{"compound": "PtRh₅", "space_group": "P4/mmm", "method": "PBEsol", "mean atomic volume [A^3/atom]": 14}
{"compound": "Au₃InNi", "space_group": "I4mm", "system": "at p = 5 GPa", "method": "r2SCAN", "a [Å]": 3.096, "unit cell dimension c [Å]": 17.04, "theoretical density [g cm⁻³]": 15.54, "average nearest-neighbor distance ⟨dNN⟩ [Å]": 2.724, "minimum distance from In to its nearest neighbors [Å]": 2.890, "longest In bond length in the first coordination shell [Å]": 3.736}
{"compound": "cobalt niobate", "space_group": "C2/m", "method": "LDA", "computed bandgap [eV]": 0.0}
{"compound": "Ti6PdSn", "space_group": "P3", "method": "r²SCAN+SOC", "remark": "doubtful: it includes the strain energy of another functional's geometry", "formation enthalpy [eV/atom]": -0.4}
{"compound": "Mg4Bi2N", "space_group": "I4/mmm", "method": "PET-OMat-S (machine-learned potential)", "lowest optical-branch frequency at the BZ center (negative for an imaginary mode) [cm-1]": 56.76}
{"compound": "RuN3O3I", "space_group": "P63mc", "system": "on the lattice of RuN3O3Br", "method": "LAK", "remark": "doubtful", "me* [m_0]": 6.75}
{"compound": "BiF₆V", "space_group": "R3̄", "method": "r2SCAN", "remark": "doubtful: two programs disagree under PBEsol", "mean atomic volume [A^3/atom]": 15}
{"compound": "GeNb₂Ni₂Si", "space_group": "Pmc2₁", "method": "LAK", "computed bandgap [eV]": 0.0}
{"compound": "BaPtPb3", "space_group": "I4mm", "method": "HSE06", "lowest optical-branch frequency at the BZ center (negative for an imaginary mode) [cm-1]": 40.83}
{"compound": "Br₄Fe", "space_group": "I4̄2m", "method": "rVV10", "elastic stiffness constant C13 [GPa]": 13.87, "elastic stiffness constant C33 [GPa]": 22.00, "elastic stiffness constant C44 [GPa]": 5.07, "maximum local spin moment [Bohr magnetons]": 3.202, "ν (Hill average)": 0.387}
{"compound": "Co₂IrW", "space_group": "Cmcm", "system": "biaxially strained by +1.6% in the (010) plane", "method": "PET-OMat-S (machine-learned potential)", "mean atomic volume [A^3/atom]": 13}
{"compound": "bcc chromium metal", "system": "under +4.5% shear between [001] and [110]", "method": "LDA", "DOS within ~0.2 eV of EF [states/eV per atom]": 0.715, "average electron speed at the Fermi level [10⁵ m/s]": 5.284}
{"compound": "Co₆NiPd", "space_group": "Pm", "method": "HSE06", "computed bandgap [eV]": 0.0}
{"compound": "MgSSe₄Zn₄", "space_group": "I4̄m2", "method": "PBEsol", "remark": "without LO-TO splitting", "top zone-centre optical mode [cm-1]": 342}
{"compound": "Ge₄Pt₂Ta₃Zr", "space_group": "Cm", "system": "+1% axial strain in the [001] direction", "method": "r2SCAN", "longest Ge bond length in the first coordination shell [Å]": 2.966, "mean strain normal to the load axis [%]": -0.352}
{"compound": "Al₂As₅BGa₂", "space_group": "R3m", "method": "GFN1-xTB (tight binding)", "mean atomic volume [A^3/atom]": 21}